La₂ZnGa₃Al₄ (P4̄m2, #115) was studied in r²SCAN, where its width of the photon-energy range with hyperbolic dispersion equals 0.00 eV and its mean ε2 over 800–2500 nm (interband only, no Drude term) equals 41. Tl₂TbDyS₄ (P2/m, #10) was studied in r2SCAN+rVV10, where its ΔHf equals -1.7 eV/atom. Within r²SCAN, FeNi₂ZnN (P4/mmm, #123) (remark: metallic, and in good metals electrons carry most of the heat) is found to have a ratio of bulk modulus to shear modulus of 2.41, a vl of 6.20 km s⁻¹, a shear-wave speed cs of 3.21 km s⁻¹, a mean acoustic wave velocity of 3.59 km s⁻¹, a Debye temperature of 486 K and a minimum lattice thermal conductivity of 1.5 W/m·K. Sc6P2SeS3 (C2/m) was studied in r²SCAN, where its second-order elastic constant C11 equals 212 GPa, its second-order elastic constant C12 equals 40.5 GPa, its second-order elastic constant C13 equals 40.6 GPa, its second-order elastic constant C22 equals 179 GPa, its second-order elastic constant C23 equals 77.5 GPa and its second-order elastic constant C33 equals 174 GPa. Pd3Bi (Pmmn) was studied in r²SCAN, where its intraband plasma frequency equals 4.71 eV, its root-mean-square Fermi velocity equals 5.49 ×10⁵ m/s, its resistivity–mean free path product (ρλ) equals 13.5 ×10⁻¹⁶ Ω m², its min. plasma freq. equals 3.71 eV, its maximum plasma frequency equals 5.44 eV and its resistivity scaling figure of merit ρλ for the best axis equals 10.1 ×10⁻¹⁶ Ω m². C7H7NO5 (P21/c) was studied in r2SCAN+rVV10 shifted to the HSE06 gap, where its energy at which direct absorption first reaches 1 per micrometre equals 4.89 eV, its calculated offset of the absorption onset above the band gap equals 0.11 eV, its energy at which direct absorption first reaches 10 per micrometre equals 4.99 eV, its 589 nm absorption coefficient due to k-conserving transitions equals 0.00 per μm and its theoretical maximum power conversion efficiency of a 0.5 μm thick solar cell from direct absorption equals 0.0 %. Within r2SCAN + SOC, C₁₃H₈Br₂O (Ccc2, #37) is found to have a r2SCAN gap with SOC of 3.00 eV. Within r²SCAN, Nb₇Zn₆ (R3̄m, #166) is found to have a small-sphere absorption in water over the 400–700 nm range of 11 μm²/μm³ and a small-sphere absorption in water over the 700–1350 nm range of 3.6 μm²/μm³. Ta2CoIrSn2 (Pm) was studied in r²SCAN, where its n(Sn 5s) per atom summed over filled states equals 1.3, its DOS-weighted average of E − E_VBM over occupied Sn 5s states equals -7.88 eV, its n(Sn 5p) per atom summed over filled states equals 3.0 and its DOS-weighted average of E − E_VBM over occupied Sn 5p states equals -2.95 eV. Within r2SCAN+rVV10, C₃H₁₀N₂TeZn (Pbcm, #57) is found to have a mh* along c of 1.1 m_e, a b-axis hole effective mass of 6.6 m_e and a mh* along a of 18 m_e. CsBe₂PH₂ (Cmcm, #63) was studied in HSE, where its calculated energy band gap equals 3.2 eV. Ir₂In₂Ga (Ibam, #72) was studied in r²SCAN, where its ε1 at 633 nm equals 4.2 and its imaginary part of the dielectric function at 633 nm equals 14.